When monoclinic PbS (space group P2<sub>1</sub>/m) is calculated with DFT (r2SCAN), the formation energy from the elements is -0.58 eV/atom. In experiments on PbS (Fm-3m), the formation enthalpy is -100.4 kJ/mol (298 K).
We ran DFT (r2SCAN) on tetragonal LaAgAu (space group I4mm) and found that its formation energy from the elements is -0.55 eV/atom.
We ran DFT-PBE on ZrF3 (space group Pm-3m) and found that its formation energy from the elements is -3.33 eV/atom. When ZrF3 (phase not stated) is measured, the formation enthalpy is -1441.6 kJ/mol.
When Mn2Fe2Ge (space group I4/mmm) is calculated with DFT (r2SCAN), the formation energy from the elements is 0.02 eV/atom.
We ran DFT (r2SCAN) on Rh3Bi2Se2 (space group C2/m) and found that its formation energy from the elements is -0.37 eV/atom.
When tetragonal CsNa<sub>2</sub>Mn<sub>3</sub>As<sub>3</sub> (space group P4/nmm) is calculated with DFT (r2SCAN), the formation energy from the elements is -0.61 eV/atom.
We ran DFT (r2SCAN) on monoclinic Ba<sub>5</sub>P<sub>2</sub>Br<sub>4</sub> (space group C2/m) and found that its formation energy from the elements is -1.99 eV/atom.
When B3 BeSe is calculated with DFT (r2SCAN), the formation energy from the elements is -0.94 eV/atom.
When orthorhombic Lu<sub>4</sub>BiO<sub>4</sub>Br (space group Cmmm) is calculated with DFT (r2SCAN), the formation energy from the elements is -3.04 eV/atom.
When monoclinic Na<sub>2</sub>Li<sub>3</sub>CuO<sub>4</sub> (space group C2/m) is calculated with DFT (r2SCAN), the formation energy from the elements is -1.54 eV/atom.
When cubic TbOsGa<sub>3</sub> (space group Pm-3m) is calculated with DFT-PBE, the formation energy from the elements is -0.47 eV/atom.
We ran hybrid DFT (HSE06) on Ca2CO4 (space group Pnma) and found that its formation energy from the elements is -2.43 eV/atom.
When orthorhombic La<sub>2</sub>MoO<sub>6</sub> (space group Ccce) is calculated with r2SCAN+rVV10, the formation energy from the elements is -3.22 eV/atom.
When BaNi2(PO4)2 (space group R-3) is calculated with DFT-PBE, the formation energy from the elements is -1.99 eV/atom.
We ran DFT (r2SCAN) on orthorhombic Cu(AsF<sub>6</sub>)F (space group Imma) and found that its formation energy from the elements is -2.13 eV/atom.
We ran r2SCAN+rVV10 on orthorhombic Si<sub>2</sub>O<sub>3</sub>Br<sub>2</sub> (space group Cmcm) and found that its formation energy from the elements is -2.22 eV/atom.
We ran DFT (r2SCAN) on tetragonal Cs<sub>2</sub>ScF<sub>5</sub> (space group P4/mmm) and found that its formation energy from the elements is -3.68 eV/atom.
When CsZr2Se6 (space group Immm) is calculated with DFT (r2SCAN), the formation energy from the elements is -1.36 eV/atom.
When trigonal Sr<sub>2</sub>SeI<sub>2</sub> (space group P-3m1) is calculated with r2SCAN+rVV10, the formation energy from the elements is -2.10 eV/atom.
We ran DFT (r2SCAN) on orthorhombic BaSrTiO<sub>4</sub> (space group Cmcm) and found that its formation energy from the elements is -3.28 eV/atom. Measurements on BaSrTiO4 (phase not stated) find a formation enthalpy of -3.37 eV/atom.
We ran r2SCAN+rVV10 on SrS2 (space group I4/mcm) and found that its formation energy from the elements is -1.66 eV/atom.
We ran HSE06+D3 on PtBrCl (space group P-1) and found that its formation energy from the elements is -0.38 eV/atom.
We ran DFT (r2SCAN) on tetragonal LaAuSi (space group I-4m2) and found that its formation energy from the elements is -0.90 eV/atom.
When orthorhombic CaNiSi (space group Pnma) is calculated with DFT-PBE, the formation energy from the elements is -0.52 eV/atom.
We ran DFT (r2SCAN) on orthorhombic Sr<sub>2</sub>Tl<sub>3</sub>Bi<sub>5</sub> (space group Cmmm) and found that its formation energy from the elements is -0.40 eV/atom.
When tetragonal NaRhAs (space group P4/nmm) is calculated with r2SCAN+rVV10, the formation energy from the elements is -0.57 eV/atom.
When tetragonal LiNbVF<sub>6</sub> (space group P4<sub>2</sub>nm) is calculated with DFT (r2SCAN), the formation energy from the elements is -3.04 eV/atom.
When hexagonal Ti<sub>2</sub>B<sub>2</sub>C (space group P6<sub>3</sub>/mmc) is calculated with DFT-PBE, the formation energy from the elements is -0.96 eV/atom.
We ran rev-vdW-DF2 on aleksite (PbBi<sub>2</sub>Te<sub>2</sub>S<sub>2</sub>) and found that its formation energy from the elements is -0.39 eV/atom.
We ran r2SCAN+rVV10 on cubic CoSI (space group F-43m) and found that its formation energy from the elements is -0.30 eV/atom.
When orthorhombic LiBC<sub>2</sub>O<sub>6</sub> (space group C222<sub>1</sub>) is calculated with DFT (r2SCAN), the formation energy from the elements is -1.84 eV/atom.
We ran DFT (r2SCAN) on orthorhombic CaSc<sub>2</sub>O<sub>4</sub> (space group Cmcm) and found that its formation energy from the elements is -3.68 eV/atom.